PBEsol predicts that Zn at the Σ9 (111)/(-1-15)[1-10] asymmetric tilt grain boundary in fcc Cu (one solute atom per 1.00 nm²) (remark: the same calculation in r2SCAN missed its lab check) has a solute segregation energy to the lowest-energy site from a substitutional site in bulk Cu (negative if bound) of -0.13 eV.